Calculated properties

Hf2MnPt9 (No. 123), magnetic moments reversed on every other (100) plane | r2SCAN | density of states within about 0.4 eV of the Fermi level 0.523 states/eV per atom | largest spin moment on one atom 4.181 μB
CrRh2 (No. 62) | PBEsol | density of states within about 0.4 eV of the Fermi level 0.904 states/eV per atom | shear modulus (Hill average) 151.3 GPa | Young's modulus (Hill average) 387.9 GPa | Poisson's ratio (Hill average) 0.281 | longitudinal speed of sound in a polycrystal 6.666 km/s | transverse speed of sound in a polycrystal 3.676 km/s
Ni2BC (Cc) | OFR2 | density of states within about 0.4 eV of the Fermi level 0.470 states/eV per atom
Ta8BP3 (No. 89) | PBEsol | density of states within about 0.4 eV of the Fermi level 0.536 states/eV per atom
RuWMoO8 (No. 8), +0.75% equibiaxial strain in (100) | r2SCAN | density of states within about 0.4 eV of the Fermi level 0.212 states/eV per atom
Pt5Se6Te4 (No. 164), under uniaxial strain of +1.5% in the [1-100] direction, other dimensions fixed | HSE06+D3(BJ) | density of states within about 0.4 eV of the Fermi level 0.277 states/eV per atom
MnRu2Li (No. 166), pressure: 3 GPa | TASK | density of states within about 0.4 eV of the Fermi level 0.919 states/eV per atom | largest spin moment on one atom 2.966 μB
HfTiCr4 (Pmma), -4.5% uniaxial strain along [100] | vdW-DF3-opt2 | density of states within about 0.4 eV of the Fermi level 0.740 states/eV per atom